With r²SCANh, we obtain for monoclinic HfV3O9 [Cc, #9] a theoretical band gap Eg of 1.42 eV.

Calculations on orthorhombic TaFe2B2 [Pmc21, #26] with DFT (r2SCAN) yield a shear modulus of 164 GPa and an elastic modulus of 403 GPa.

Calculations on triclinic Sb3SeS3 [P-1, #2] with r²SCAN+D4 yield a sliding barrier ΔE_slide of 8.11 meV/Å^2 and a sliding barrier ΔE_slide (larger value if there are two inequivalent gaps) of 8.11 meV/Å^2.

With DFT (r2SCAN), we obtain for Ti3ZnB4 [P-6m2] a theoretical band gap Eg of 0.00 eV.

With DFT (r2SCAN), we obtain for La5RuTe4 [C2/m] a theoretical band gap Eg of 0.00 eV.

With DFT (r2SCAN), we obtain for the orthorhombic Ba5Ag2Au2(110) surface [Cmce, #64] a γ_surf of 0.43 J/m2.

Calculations on an Au interstitial in triclinic ZnMoO4 [P-1, #2] with the study of a defect (r²SCAN, against HSE06's band edges) yield a ΔHf of the defect at EF = E_VBM + Eg/2 in its most favorable growth limit of 1.38 eV and a mid-gap formation enthalpy ΔHf of the Au interstitial (Δμ_Au = 0 relative to the element) of 1.38 eV.

With HSEsol, we obtain for tetragonal Ag16BiGa7Al8Se32 [I-4, #82] an enthalpy of formation of -0.63 eV/atom.

Calculations on K2ZnSe2 [Ibam] with r²SCAN+rVV10 yield a cell volume per atom of 28.7 Å3/atom.

Calculations on tetragonal Cu2TaPdTe4 [P-42m, #111] with r²SCAN+rVV10 yield a net magnetization of 0.00 μB per atom.

Calculations on cubic BiRhSe [P213, #198] with DFT (r2SCAN) yield a theoretical band gap Eg of 0.43 eV.

Calculations on the (211) surface of ZnIn2SnP4 [I-4] with r²SCAN+rVV10 yield a γ_surf of 0.94 J/m2.

With DFT (r2SCAN), we obtain for the cubic Ta3MnPt12(110) surface [Im-3m, #229] a γ_surf of 2.15 J/m2.

With DFT (r2SCAN), we obtain for a N interstitial in orthorhombic Ta3GaC [Cmcm, #63] a binding energy of an extra nitrogen atom to the host lattice of 0.44 eV, an effective volume of one added nitrogen atom of 8.1 Å3 and a change in total magnetic moment of the cell on adding one N atom of 0.00 μB.

Calculations on triclinic CuB11S12O54 [P1, #1] with r²SCAN+rVV10 (remark: the magnetic order is undecided) yield a site magnetic moment (max.) of 0.91 μB, a saturation magnetisation μ_0M_s of 0.03 T and a FM stabilisation energy against the most favourable competing order of 0.0 meV per magnetic atom.

Calculations on tetragonal Cu3PTe4 [I-42m, #121] with hybrid DFT (HSE06) yield a theoretical band gap Eg of 0.00 eV.